At the DFT (r2SCAN) level, an N dangling bond backed by three Ga, with the N replaced by O, near the Si3N4/polar GaN interfaces (in the GaN, 1.0 Å away from interface 2 with Si3N4, nitrogen face (000-1)) (remark: one site in one model; the defect moves or rebonds away from this site; not checked against measurements) shows a passivation ΔE referenced to molecular O2 and N2, midgap Fermi level of GaN, negative if exothermic of -3.47 eV.